* CoAg (R-3m), Mn substituting for Co, 1 in 16: PBEsol average DOS within approximately ±0.4 eV of the Fermi level 1.060 states/eV per atom, spin polarization near E$_F$ -72.41 %, net spin magnetisation per cell 28.85 μB, largest atomic spin magnetic moment 3.611 μB
* D019 MoCo$_3$ (P6$_3$/mmc), Sc atom occupying a Co lattice site, 1 in 18: r2SCAN average DOS within approximately ±0.4 eV of the Fermi level 0.749 states/eV per atom, spin polarization near E$_F$ 7.38 %, net spin magnetisation per cell 8.871 μB, largest atomic spin magnetic moment 1.057 μB
* Sc$_8$C$_3$Se$_3$O (R$\bar{3}$m), P atom occupying a C lattice site, 1 in 6: PBEsol average DOS within approximately ±0.4 eV of the Fermi level 0.416 states/eV per atom
* Sr$_3$Ti$_2$RuO$_9$ (Cmmm): MS1 average DOS within approximately ±0.4 eV of the Fermi level 0.126 states/eV per atom, spin polarization near E$_F$ -67.83 %, largest atomic spin magnetic moment 1.404 μB
* V$_{11}$Fe (C2/m), neutral missing vanadium atom (site 2 of 5), 24-atom cell: TASK average DOS within approximately ±0.4 eV of the Fermi level 1.203 states/eV per atom
* Mg$_6$PtIn$_2$ (P31m), Co atom occupying a Pt lattice site, 1 in 6: PBEsol average DOS within approximately ±0.4 eV of the Fermi level 0.383 states/eV per atom
* Pt$_2$PdNi$_6$ (P4$_2$/mnm): r2SCAN average DOS within approximately ±0.4 eV of the Fermi level 1.043 states/eV per atom, spin polarization near E$_F$ -69.63 %, shear modulus (VRH average) 86.49 GPa, E$_{VRH}$ 228.0 GPa, elastic stiffness coefficient c$_{11}$ 353.3 GPa, elastic stiffness coefficient c$_{12}$ 108.7 GPa
* Ta$_4$Ni$_3$ (Cmmm), neutral Ni-on-Ta antisite (14-fold site), 28-atom cell: r2SCAN average DOS within approximately ±0.4 eV of the Fermi level 0.843 states/eV per atom
* TiSnTaSe6 (P3m1), Al substituting for Sn, 1 in 4: HSEsol average DOS within approximately ±0.4 eV of the Fermi level 0.258 states/eV per atom
* Heusler MnFe$_2$Si, Bi atom occupying a Si lattice site, 1 in 8: LDA average DOS within approximately ±0.4 eV of the Fermi level 0.916 states/eV per atom, spin polarization near E$_F$ 69.45 %, net spin magnetisation per cell 25 μB, largest atomic spin magnetic moment 2.480 μB
* HfTi$_2$S$_3$Se$_3$ (Cm): vdW-DF2 average DOS within approximately ±0.4 eV of the Fermi level 0.273 states/eV per atom
* MgYScAl (F$\bar{4}$3m), neutral missing Mg atom, 32-atom cell: HSE06 average DOS within approximately ±0.4 eV of the Fermi level 0.522 states/eV per atom
* TiIr$_2$Co$_3$Al$_2$ (P$\bar{4}$m2), neutral missing Co atom (14-fold site), 32-atom cell: PBEsol average DOS within approximately ±0.4 eV of the Fermi level 0.735 states/eV per atom, spin polarization near E$_F$ -41.95 %, net spin magnetisation per cell 12.74 μB, largest atomic spin magnetic moment 1.557 μB
* La$_4$GeAs$_2$ (I$\bar{4}$2d), Al atom occupying an As lattice site, 1 in 8: r2SCAN average DOS within approximately ±0.4 eV of the Fermi level 0.777 states/eV per atom
* tetragonal HfNbO4 (P-421m), neutral O vacancy (next to 2 Hf and 1 Nb), 24-atom cell: r2SCAN average DOS within approximately ±0.4 eV of the Fermi level 0.395 states/eV per atom
* Mo$_2$Ir$_3$B$_5$ (Imm2), neutral missing Ir atom (4-fold site), 50-atom cell: r2SCAN+SOC average DOS within approximately ±0.4 eV of the Fermi level 0.345 states/eV per atom